Simulation summary

Cmcm YSi(010) on P63/mmc BN(0001) | r2SCAN+rVV10 | shortest film–substrate distance 2.92 angstrom | interface dipole potential 0.745 eV
I4/m Ga2Te5(100) on I-42d CuInSe2(101) | r2SCAN+rVV10 | work of interfacial separation 0.341 J/m2 | shortest film–substrate distance 2.91 angstrom | interface dipole potential -0.542 eV